Calculated properties

gas-phase reaction ZnCl(NEtMe) → Zn(NEtMe) + Cl | a collision-limit estimate on r2SCAN-D4//PBE0-D3(BJ) (remark: not checked against measurements) | maximum possible log10 k∞ at 200 °C, k∞ in s⁻¹: -31.9 | maximum possible log10 k∞ at 300 °C, k∞ in s⁻¹: -23.3 | maximum possible log10 k∞ at 400 °C, k∞ in s⁻¹: -17.3
Nb$_2$AlC MAX phase, (10-10) top surface, current in that plane and perpendicular to [-12-10], single crystal with fully diffuse surfaces | r2SCAN + a Boltzmann size-effect model (remark: not checked against measurements; its bulk resistivity comes from a calculation that missed its lab check) | ρ(295 K) of a square wire, w = h = 5 nm: 154 micro-ohm cm | ρ(295 K) of a square wire, w = h = 10 nm: 107 micro-ohm cm | ρ(295 K) of a square wire, w = h = 20 nm: 82.4 micro-ohm cm
gaseous RuCl2(NH2), name: amidodichlororuthenium | r2SCAN-D4//ωB97X-D3(BJ) | ΔE$_{el}$(doublet → quartet): -0.01 eV
a free-standing (101) film of 8 cation layers cut from polar orthorhombic (Pca21) ZrO2, polar axis c, 1×2 cell, with 3 × (OH⁻ added on the positive face and H⁺ added on the negative face) per 74 Å² cell | LDA on r2SCAN+rVV10 geometries (remark: not checked against measurements; sensitive to the arrangement of H) | vacuum level (VL) offset of the +P face with respect to the −P face: 0.83 eV
the reaction Mo(acac)2* → Mo(CH3C(O)CC(CH3)O)(acac)* + H* on Mo(110), acac: acetylacetonate | harmonic transition-state theory on RPBE//rev-vdW-DF2 | log10 of the rate constant of the forward reaction in s⁻¹ at 200 °C: 3.5 | log10 of the rate constant of the forward reaction in s⁻¹ at 300 °C: 5.3 | log10 of the rate constant of the forward reaction in s⁻¹ at 400 °C: 6.5 | 300 °C reverse rate constant per site at unit coverages, log10(k/s⁻¹): -1.7
gas-phase dissociative electron attachment e⁻ + Rh(MeCp)(C2H4) → Rh(C2H4)⁻ + MeCp | ωB97M-V//ωB97X-D3(BJ) (remark: not checked against measurements; spin-contaminated) | thermochemical onset at 0 K: 2.84 eV
3C-silicon carbide, Re dopant on a C site | HSE06 | d$_{min}$(Re–Si), q = +3: 2.26 angstrom | Re dopant offset from the lattice site at q = +3: 0.96 angstrom | d$_{min}$(Re–Si), q = +2: 2.23 angstrom | Re dopant offset from the lattice site at q = +2: 0.95 angstrom | d$_{min}$(Re–Si), q = +1: 2.21 angstrom | Re dopant offset from the lattice site at q = +1: 1.00 angstrom
amorphous indium gallium zinc oxide with an atomic ratio of In:Ga:Zn = 4:1:1, O atom (neighbours In at 2.02 Å (which has 4 O), In at 2.06 Å (5 O), In at 2.23 Å (6 O)), defect-free, quenched sample 1, 1 eV broadening, energy scale calibrated to ZnO's measured peak | r2SCAN with half a core hole (remark: such values missed their lab check; a learned potential made the glass) | O K-edge onset energy (σ = 0.25 Mb): 530.89 eV | O K-edge absorption centroid position in the 528–548 eV window: 538.20 eV | energy position of peak 1 of 3 in the O K-edge X-ray absorption near-edge structure: 534.5 eV | O K-edge absorption peak energy (2nd of 3 peaks): 536.4 eV | O K-edge XAS peak energy E$_{peak}$ (3rd of 3): 543.4 eV
Hf adatom on the Al-terminated (001) surface of tetragonal Al$_3$Hf (Strukturbericht D0_22), top atoms shifted to the lowest form found in the cut's own cell | RPBE (remark: the same calculation in r2SCAN missed its lab check on pure metals' adatoms; its lowest form is Hf on Al's site plus Al adatom) | barrier height for migration: 2.18 eV | E$_a$ of diffusion, formation energy included, stoichiometric crystal at 300 °C: 2.90 eV | saddle-point energy relative to the unreconstructed defect: 1.01 eV
bixbyite indium oxide, Cr dopant on an In site, charge +1, spin 1, on the In site with 6 O at a mean 2.19 Å, about C2 symmetry, nucleus: In with 6 O at 2.12 to 2.32 Å, 3.82 Å from the atom with the most spin, mean of 2 alike | DD-PBE0 on HSE06 geometries (remark: the isotropic part lacks core polarization) | isotropic hyperfine coupling constant a$_{iso}$ for ¹¹⁵In: 12.7 MHz | ¹¹⁵In dipolar hyperfine coupling T (A∥ = A$_{iso}$ + 2T): 0.64 MHz
polar Pca2₁ phase of Hf$_{0.5}$Zr$_{0.5}$O$_2$ with 3.12 cat.% Sr and compensating vacancies on 1.56% of O sites, (001) film at +2% biaxial strain, one quasi-random Zr16Hf15SrO63 cell, single domain, axis 1 the long one and 3 along the polarization as counted from fluorite | LDA (remark: not checked against measurements) | elastic modulus C11: 309 GPa | elastic modulus C22: 361 GPa | elastic modulus C33: 339 GPa | elastic modulus C23: 112 GPa | elastic modulus C13: 98 GPa | elastic modulus C12: 105 GPa
an adlayer of CN on Si-terminated HfSi(210) (axes b < c < a), 1.07 nm² cell | RPBE//rev-vdW-DF2 (remark: not checked against measurements; the surface itself rearranges) | ΔE$_f$ per adsorbate at θ = 6.5 nm⁻² (ref. CH$_4$(g), NH$_3$(g), H$_2$(g)): 2.90 eV